Calculated properties

Calculations on the recoil ejection of O from the surface of Pt(111), with a quarter layer of O in fcc hollows (2×2) (kick along the outward normal to the O atom, which has 3 O-Pt bonds to the surface and is outermost, 1.07 nm² cell at 0 K, one trajectory after a recoil of 4.428 eV) with r²SCAN molecular dynamics yield a potential energy gain after 7.76 fs of 1.33 eV, a potential energy gain after 18.26 fs of 3.07 eV, a potential energy gain after 34.55 fs of 3.68 eV and a potential energy gain after 55.55 fs of 3.82 eV.
With ωB97M-V/SMD//B3LYP-D4, we obtain for water attack on cluster-modeled SiGe (SiH2(GeH3)-OH) with Si-O bond rupture in aqueous solution (3 further explicit waters, in pure water, an alternative to the lowest path found, direct path with no adduct) (remark: this method missed its lab check) a Gibbs energy of activation at 25 °C taken as the largest increase from the reactants or any preceding minimum of 94.4 kJ mol⁻¹.